{"formula": "ClLuTe", "sg": "#59", "xc": "r²SCAN+rVV10", "energy above the convex hull [meV per atom]": 40, "cohesive energy (E_coh) [eV atom⁻¹]": 4.79, "theoretical density [g/cm^3]": 6.01, "heat of formation with spin-orbit effects included [eV atom⁻¹]": -1.978}
{"formula": "Ba2In4IrNi", "sg": "#38", "xc": "r²SCAN", "elastic stiffness C44 [GPa]": 25.5, "elastic stiffness C55 [GPa]": 26.9, "elastic stiffness C66 [GPa]": 47.1}
{"formula": "As2F2OSr2Ti2", "sg": "#139", "xc": "r²SCAN", "electron DOS mass mde [m₀]": 1.3, "NC (300 K) [per cm³]": 3.8e+19, "E(next same-spin CB) − E(lowest CB) [eV]": 0.24, "hole effective mass [m₀]": 2.5, "hole DOS mass mdh [m₀]": 6.4, "Nv at 300 K [per cm³]": 4e+20}
{"formula": "Al2C3Ti5 MAX phase", "xc": "r²SCAN", "average atomic basin volume of titanium from Bader analysis [Å3]": 9.6, "average atomic basin volume of aluminum from Bader analysis [Å3]": 22.6, "average atomic basin volume of carbon from Bader analysis [Å3]": 12.8}